Computed values

InGaZnO₄ quenched into the amorphous state at 270 K ps⁻¹, In atom (neighbours O at 2.16, 2.17, 2.19 and 2.28 Å; H at 1.76 Å; nearest metal Zn at 3.07 Å; 1.76 Å from the defect) at interstitial H (charge -1; as H on metal; nearest metals In at 1.8 Å, Zn at 2.1 Å, In at 2.8 Å, Ga at 3.1 Å and Zn at 3.3 Å) by LAK on r2SCAN geometries (remark: such values missed their lab check, which had only other elements; a learned potential made the glass; usually not the lowest form at this charge; includes a lasting rearrangement of the glass) -> nuclear quadrupole interaction constant C_Q(¹¹⁵In) -348 MHz, quadrupolar asymmetry parameter ηQ 0.68
amorphous In-Zn-O with In:Zn = 2:1, In atom (bonded to 5 O; 3.38 Å from the defect) at an O vacancy (charge +2; the missing O was bonded to 3 In and 1 Zn; nearest metals Zn at 1.9 Å, In at 2.1 Å, In at 2.4 Å, In at 2.9 Å and In at 3.3 Å) by LAK on r2SCAN geometries (remark: such values missed their lab check, which had only other elements; a learned potential made the glass; includes a lasting rearrangement of the glass) -> nuclear quadrupole interaction constant C_Q(¹¹⁵In) -196 MHz
amorphous In-Ga-O with In:Ga = 1:1, In atom (bonded to 6 O; 2.38 Å from the defect) at interstitial H (charge -1; as a hydroxyl; nearest metals In at 2.4 Å, In at 2.5 Å, Ga at 2.8 Å, In at 2.9 Å and In at 3.0 Å) by r²SCAN (remark: such values missed their lab check, which had only other elements; a learned potential made the glass; it may ionize in a larger cell; metals trap two of the electrons, and in HSE06 such forms are almost never as stable as charge +1; includes a lasting rearrangement of the glass) -> nuclear quadrupole interaction constant C_Q(¹¹⁵In) -138 MHz, quadrupolar asymmetry parameter ηQ 0.45
amorphous phase of In-Ga-Zn-O with 2:2:1 cation stoichiometry, In atom (with a share of the trapped electrons; neighbours O at 2.06, 2.14, 2.20 and 2.28 Å; nearest metal In at 2.74 Å; 3.97 Å from the defect) at interstitial H (charge -1; as a hydroxyl; nearest metals In at 2.6 Å, Ga at 2.7 Å, In at 2.8 Å, In at 2.9 Å and In at 2.9 Å) by r²SCAN (remark: such values missed their lab check, which had only other elements; a learned potential made the glass; the structure isn't a minimum in HSE06; metals trap two of the electrons, and in HSE06 such forms are almost never as stable as charge +1; includes a lasting rearrangement of the glass; the sign means little, as η is near 1) -> nuclear quadrupole interaction constant C_Q(¹¹⁵In) -114 MHz, quadrupolar asymmetry parameter ηQ 0.85
amorphous phase of In-Ga-Zn-O with 2:1:1 cation stoichiometry, In atom (bonded to 5 O; 3.12 Å from the defect) at interstitial H (charge -1; as a hydroxyl; nearest metals Zn at 2.5 Å, Ga at 2.8 Å, In at 2.8 Å, In at 3.0 Å and In at 3.0 Å) by r²SCAN (remark: such values missed their lab check, which had only other elements; a learned potential made the glass; it may ionize in a larger cell; metals trap two of the electrons, and in HSE06 such forms are almost never as stable as charge +1; the sign means little, as η is near 1) -> nuclear quadrupole interaction constant C_Q(¹¹⁵In) -148 MHz, quadrupolar asymmetry parameter ηQ 0.90
amorphous In2O3, In atom (bonded to 6 O; 3.60 Å from the defect) at interstitial H (charge -1; as H on metal; nearest metals In at 1.8 Å, In at 1.9 Å, In at 3.2 Å, In at 3.3 Å and In at 3.4 Å) by LAK on r2SCAN geometries (remark: such values missed their lab check, which had only other elements; a learned potential made the glass; usually not the lowest form at this charge; includes a lasting rearrangement of the glass) -> nuclear quadrupole interaction constant C_Q(¹¹⁵In) -249 MHz
amorphous phase of In-Ga-Zn-O with 3:1:1 cation stoichiometry, In atom (bonded to 5 O at 2.07 to 2.32 Å), defect-free quenched configuration #2 by LAK on r2SCAN geometries (remark: such values missed their lab check, which had only other elements; a learned potential made the glass) -> nuclear quadrupole interaction constant C_Q(¹¹⁵In) 196 MHz
amorphous In-Ga-O with In:Ga = 3:1, In atom (bonded to 6 O at 2.08 to 2.24 Å), defect-free quenched configuration #3 by r²SCAN (remark: such values missed their lab check, which had only other elements; a learned potential made the glass) -> nuclear quadrupole interaction constant C_Q(¹¹⁵In) -184 MHz, quadrupolar asymmetry parameter ηQ 0.83
amorphous phase of In-Ga-Zn-O with 10:1:1 cation stoichiometry, In atom (bonded to 6 O at 2.12 to 2.21 Å), defect-free quenched configuration #3 by r2SCAN with semicore states (remark: such values missed their lab check, which had only other elements; a learned potential made the glass) -> nuclear quadrupole interaction constant C_Q(¹¹⁵In) 73 MHz